With RPBE//rev-vdW-DF2, we obtain for HCOOH* dissociation to COOH* and H* on the PhEt-covered Mo(321) surface (1.2 PhEt/nm²) (1.67 nm² cell, PhEt: ethylbenzene) (remark: any barrier to entering the layer is left out) a TS energy vs. gas-phase reactant of -0.48 eV. Calculations on the reaction Ru(cymene)(chd)* → Ru(cyclo[C(CH(CH3)2)CHCHC(CH2)CHCH])(chd)* + H* on Ru(0001) precovered with 5.0 O per nm² (1.59 nm² cell, chd: 1,3-cyclohexadiene, cymene: p-cymene) with r2SCAN+rVV10//rev-vdW-DF2 (remark: the same calculation in rev-vdW-DF2 missed its lab check on clean surfaces' barriers; any barrier to entering the layer is left out) yield a TS energy vs. gas-phase reactant of -1.50 eV. With RPBE//rev-vdW-DF2, we obtain for the bond-breaking step Ir(CH₂CHCH₂)₃* → Ir(CH₂CHCH₂)₂(CH₂CCH₂)* + hydrogen adatom on iridium (111) with a preadsorbed CH₃C density of 5.0 nm⁻² (1.61 nm² cell) (remark: the barrier may be too low, as DFT didn't follow the whole path; any barrier to entering the layer is left out) a TS energy vs. gas-phase reactant of 2.07 eV. Calculations on the reaction Rh(C2H4)2(acac)* → Rh(CH3C(O)CHC(CH2)O)(C2H4)2* + H* on Rh(111) precovered with 10.2 H per nm² (1.57 nm² cell, acac: acetylacetonate) with r2SCAN+rVV10//rev-vdW-DF2 (remark: the same calculation in rev-vdW-DF2 missed its lab check on clean surfaces' barriers; any barrier to entering the layer is left out; the slab's lower magnetic state isn't used) yield a TS energy vs. gas-phase reactant of -2.31 eV.